DFT results

Task: estimate the PBEsol ΔSCF on r2SCAN+rVV10 geometries result for a surface Ti atom (bonded to 3 O, and to 2 Cl of the adsorbate; 1.0 Å above the adsorbate-free surface's top heavy atom) beside reacted Cl2 (split into 2 × Cl (on Ti)) on O/TiN(111) (1 ML in bulk-continuation N sites, 1/3 of the O present as OH) (1.08 nm⁻² coverage) (remark: its lab check passed, but had no case like this; an idealized termination; other products may be lower).
Answer: ΔEB(Ti 2p3/2) relative to the substrate line 1.14 eV

Task: estimate the RPBE ΔSCF on r2SCAN+rVV10 geometries result for a surface Ti atom (bonded to 8 Si, and to N of the adsorbate; level with the adsorbate-free surface's top heavy atom) beside intact adsorbed pyrrole on bare C54-TiSi2(001) (coverage 0.64 per nm²) (remark: its lab check passed, but had no case like this; the thin slab distorts; the surface is metastable, as it has a lower form).
Answer: ΔEB(Ti 2p3/2) relative to the substrate line 0.51 eV

Task: estimate the r2SCAN ΔSCF on r2SCAN+rVV10 geometries result for a Ti atom (in C4H13N2OTi; bonded to 2 N and O, and to 2 O of the surface) of the adsorbed product of the step O-Ti(NMe2)3* + H2O → O-Ti(NMe2)2(OH)* + HNMe2 (earlier: Ti(NMe2)4 binds at O-H and loses NMe2 as HNMe2) on hydroxylated (001) surface of anatase TiO2 with 4.7 terminal OH groups per nm² (0.78 nm⁻² coverage) (remark: not checked against measurements; the real surface's full reconstruction is left out; the product may have lower forms; less sure for a transition metal in a compound).
Answer: core-level Ti 2p3/2 binding-energy shift (relative to Ti bonded to 4 N in gaseous Ti(NMe2)4) 1.17 eV, initial-state part of the Ti 2p3/2 shift (relative to Ti bonded to 4 N in gaseous Ti(NMe2)4) 1.90 eV and final-state (screening) part of the Ti 2p3/2 shift (relative to Ti bonded to 4 N in gaseous Ti(NMe2)4) -0.73 eV